Simulation summary

Compound, Symmetry, System, Theory, Remark, Result
pyrite-type MgTe2, Pa-3, "+3% biaxial strain in the (111) plane, other dimensions held", MACE-MPA-0 (machine-learned potential), -, strain energy 15.07 meV/atom; average in-plane stress (tensile positive) 2.485 GPa
NiPdPtFe, Pmmm, "+1.5% (010) biaxial strain, out-of-plane dimension fixed", PET-OMat-S (machine-learned potential), -, strain energy 6.979 meV/atom; average in-plane stress (tensile positive) 5.404 GPa
Ba5P4, Pnma, +1.6% uniaxial strain along [001], CHGNet 0.3.0+D3(BJ) (machine-learned potential), doubtful, strain energy 0.499 meV/atom; uniaxial stress σ (positive in tension) 0.316 GPa
K3TaO8, I-42m, -0.75% biaxial strain in the (001) plane, PBEsol, -, strain energy 0.536 meV/atom; average in-plane stress (tensile positive) -0.782 GPa
Ti2LaKO6, P4/mmm, "(001) biaxial strain, ε = +2.4%", PBEsol, doubtful, strain energy 13.32 meV/atom
CdZnO2, P3m1, -0.75% uniaxial strain along [0001], PET-OMat-S (machine-learned potential), -, strain energy 0.295 meV/atom; uniaxial stress σ (positive in tension) -0.828 GPa
K4SbTaO6, P3, -1.5% uniaxial strain along [0001], PBE, -, strain energy 1.420 meV/atom; uniaxial stress σ (positive in tension) -1.731 GPa
Ge2Sb2Te5, Cm, uniaxial strain ε = -3% along [001], PBE, -, strain energy 5.729 meV/atom; uniaxial stress σ (positive in tension) -1.947 GPa
Ge3Si5, Pm, uniaxial strain ε = -1.6% along [100], PET-OMat-S (machine-learned potential), -, strain energy 2.347 meV/atom; uniaxial stress σ (positive in tension) -2.181 GPa
Na3HF2, C2/m, +0.8% uniaxial strain along [100], PET-OMAD-S (machine-learned potential), -, strain energy 0.171 meV/atom; uniaxial stress σ (positive in tension) 0.528 GPa
Cd2Hg3Se2Te3, Imm2, +3% biaxial strain in the (001) plane, PBE, -, strain energy 6.825 meV/atom; average in-plane stress (tensile positive) 1.047 GPa
Cr3Si-type PtMo3, -, uniaxial strain ε = -0.8% along [111], EAM (force field), -, strain energy 0.769 meV/atom; uniaxial stress σ (positive in tension) -1.911 GPa
SiO2, P3121, "(0001) biaxial strain, ε = +3.6%", LDA, -, strain energy 6.302 meV/atom; average in-plane stress (tensile positive) 2.484 GPa
Sn5SiGe6, P31m, +1% biaxial strain in the (0001) plane, PW91, -, strain energy 1.893 meV/atom; average in-plane stress (tensile positive) 1.084 GPa
CdSb, Pbca, "(001) biaxial strain, ε = +1%", PET-OMAD-S (machine-learned potential), -, strain energy 1.399 meV/atom; average in-plane stress (tensile positive) 0.771 GPa
CuI, P4/nmm, +1% uniaxial strain along [110], PBE+D3(BJ), -, strain energy 0.017 meV/atom; uniaxial stress σ (positive in tension) 0.026 GPa